Calculated properties

chalcopyrite cadmium tin phosphide, -1.5% biaxial strain in the (001) plane | SevenNet-l3i5 (machine-learned potential) | energy relative to the unstrained structure: 2.726 meV/atom | ⟨σ∥⟩ (tension positive): -1.117 GPa
Ba4Mg4AsP3O2 in Amm2, -4.5% biaxial strain in the (010) plane, other dimensions held | DFT-PBEsol (remark: doubtful: two programs disagree under PBEsol) | energy relative to the unstrained structure: 41.95 meV/atom
Ti2Sn in P63/mmc, +3.6% shear strain between [1-100] and [0001] | DFT-PBEsol | energy relative to the unstrained structure: 3.854 meV/atom | τ: 1.929 GPa
Pt4CoAl5 in P4/mmm, +1.5% shear strain between [001] and [100] | PET-OMat-S (machine-learned potential) | energy relative to the unstrained structure: 0.789 meV/atom | τ: 1.192 GPa
Al4CO4 in Cmc21, +1% biaxial strain in the (001) plane | PET-OMat-S (machine-learned potential) | energy relative to the unstrained structure: 1.816 meV/atom | ⟨σ∥⟩ (tension positive): 2.280 GPa
Cu-Ni-Au-In compound CuNi2AuIn2 in No. 65, +1.5% uniaxial strain along [001] | PET-OMAD-S (machine-learned potential) | energy relative to the unstrained structure: 1.926 meV/atom | uniaxial normal stress (compression negative): 2.424 GPa
MnFeRhGe in F-43m, -0.8% biaxial strain in the (111) plane | PET-OMat-S (machine-learned potential) | energy relative to the unstrained structure: 1.746 meV/atom | ⟨σ∥⟩ (tension positive): -2.800 GPa
Ir-Fe-Cu compound Ir3Fe3Cu2 in No. 65, -1.2% biaxial strain in the (001) plane | PET-OMat-S (machine-learned potential) | energy relative to the unstrained structure: 3.376 meV/atom | ⟨σ∥⟩ (tension positive): -3.595 GPa
Mn5Co6Si (manganese cobalt silicide) in No. 71, +1.5% biaxial strain in the (001) plane | DFT-PBEsol (remark: doubtful) | energy relative to the unstrained structure: 6.757 meV/atom
Ti-Sn compound Ti3Sn in No. 221, +1.6% biaxial strain in the (001) plane, other dimensions held | SevenNet-0 (machine-learned potential) | energy relative to the unstrained structure: 6.176 meV/atom | ⟨σ∥⟩ (tension positive): 3.326 GPa
Nb2SeS in Cm, -1% biaxial strain in the (001) plane | PET-MAD-S 1.6 (machine-learned potential) | energy relative to the unstrained structure: 2.777 meV/atom | ⟨σ∥⟩ (tension positive): -2.587 GPa
In2MnZnF6 (indium manganese zinc fluoride) in No. 225, -3% uniaxial strain along [110] | MACE-MPA-0 (machine-learned potential) | energy relative to the unstrained structure: 3.300 meV/atom | uniaxial normal stress (compression negative): -2.264 GPa
Zn6STe5 in P3m1, -3% biaxial strain in the (10-10) plane | DFT-r2SCAN | energy relative to the unstrained structure: 16.16 meV/atom | ⟨σ∥⟩ (tension positive): -3.143 GPa
WV3O8 (tungsten vanadium oxide) in No. 10, +1.2% shear strain between [010] and [001] | PET-OMat-S (machine-learned potential) (remark: doubtful: it relaxed to a cell whose proportions differ from the given one's by over 8%) | energy relative to the unstrained structure: 0.479 meV/atom | τ: 1.200 GPa
C3H3N7O3 in No. 2, +1.6% biaxial strain in the (100) plane, other dimensions held | rVV10 | energy relative to the unstrained structure: 0.565 meV/atom | ⟨σ∥⟩ (tension positive): 0.497 GPa
IrNi5 in P-62m, -0.75% biaxial strain in the (0001) plane | MACE-MPA-0 (machine-learned potential) | energy relative to the unstrained structure: 1.951 meV/atom | ⟨σ∥⟩ (tension positive): -3.659 GPa
AgInSe2 (silver indium selenide) in No. 84, +1% uniaxial strain along [100] | DFT-PBEsol | energy relative to the unstrained structure: 0.065 meV/atom | uniaxial normal stress (compression negative): 0.083 GPa
rock-salt niobium monocarbide, -0.8% biaxial strain in the (110) plane | MACE-MPA-0 (machine-learned potential) | energy relative to the unstrained structure: 2.799 meV/atom | ⟨σ∥⟩ (tension positive): -4.968 GPa
1T-HfSe2 in P-3m1, +2.25% shear strain between [11-20] and [1-100] | r²SCAN+D3(BJ) | energy relative to the unstrained structure: 2.041 meV/atom | τ: 1.159 GPa
C18H14N2S4 in No. 14, -1% biaxial strain in the (100) plane | r²SCAN+D4 | energy relative to the unstrained structure: 0.167 meV/atom | ⟨σ∥⟩ (tension positive): -0.271 GPa
Sc-Ag-Zn compound Sc5Ag4Zn in No. 123, -3% uniaxial strain along [110] | DFT-PBEsol (remark: doubtful) | energy relative to the unstrained structure: 4.802 meV/atom
Pd2Ge (palladium germanide) in No. 129, -1.2% biaxial strain in the (001) plane | PET-MAD-S 1.6 (machine-learned potential) | energy relative to the unstrained structure: 3.312 meV/atom | ⟨σ∥⟩ (tension positive): -2.916 GPa
Ag-Al-Cd compound Ag10AlCd in No. 12, -0.75% biaxial strain in the (010) plane | PET-OMAD-S (machine-learned potential) | energy relative to the unstrained structure: 0.980 meV/atom | ⟨σ∥⟩ (tension positive): -1.248 GPa
cubic KTO, +1.5% shear strain between [110] and [001] | DFT-PBEsol | energy relative to the unstrained structure: 0.891 meV/atom | τ: 1.492 GPa
rock-salt YN in Fm-3m, -1.5% biaxial strain in the (111) plane | BEEF-vdW | energy relative to the unstrained structure: 7.887 meV/atom | ⟨σ∥⟩ (tension positive): -5.716 GPa
CaTiGe2O7 in No. 5, -0.5% biaxial strain in the (001) plane | DFT-PBEsol | energy relative to the unstrained structure: 0.435 meV/atom | ⟨σ∥⟩ (tension positive): -0.880 GPa
Rh-Cu compound Rh8Cu in No. 139, +4.5% shear strain between [001] and [100] | GFN1-xTB (tight binding) | energy relative to the unstrained structure: 4.484 meV/atom | τ: 2.488 GPa
Sb4S3 in R-3m, -1% biaxial strain in the (0001) plane | rev-vdW-DF2 | energy relative to the unstrained structure: 1.424 meV/atom | ⟨σ∥⟩ (tension positive): -0.863 GPa
HfO2 (hafnia) in No. 137, +3% shear strain between [001] and [110] | PET-OMat-S+D3(BJ) (machine-learned potential) | energy relative to the unstrained structure: 0.873 meV/atom | τ: 0.810 GPa
Zr-Hf-Co compound ZrHf4Co in No. 123, +2.4% uniaxial strain along [001] | SevenNet-l3i5 (machine-learned potential) | energy relative to the unstrained structure: 1.926 meV/atom | uniaxial normal stress (compression negative): 1.217 GPa
HgIn4Sb4Se in No. 160, +1.6% uniaxial strain along [11-20] | PET-OMat-S (machine-learned potential) | energy relative to the unstrained structure: 1.202 meV/atom | uniaxial normal stress (compression negative): 0.684 GPa
Li2PbSnS2Se2 in No. 3, -0.75% biaxial strain in the (001) plane | PET-OMat-S (machine-learned potential) (remark: doubtful: it relaxed to a cell whose proportions differ from the given one's by over 8%) | energy relative to the unstrained structure: 0.218 meV/atom | ⟨σ∥⟩ (tension positive): -0.139 GPa